{"formula": "amorphous SiO₂ slab carrying 4.1 F atoms per nm² of surface", "case": "etch step (*O)2SiF2 + CH3F(g) → (*O)SiF3 + *OCH3 (CH3F breaking the Si-O back bond; once the site has reacted with 1 HF), site: Si, initial bonds: F 1.56 Å, F 1.57 Å, O 1.60 Å, O 1.60 Å, bond broken: 1.60 Å, cell area: 1.45 nm²", "xc": "HSE06-D3(BJ)//r²SCAN+rVV10 with a CCSD(T) cluster correction", "remark": "r2SCAN+rVV10 missed its lab check on barriers; one patch of a glass that a learned potential made; one site of one small amorphous model; the surface is metastable, as it has a lower form", "energy barrier from the adsorbed reactants to the transition state [eV]": 2.67, "relative TS energy (separated reactants = 0) [eV]": 2.38, "backward barrier [eV]": 2.82, "overall energy barrier (largest rise from any state to a later one) [eV]": 2.67}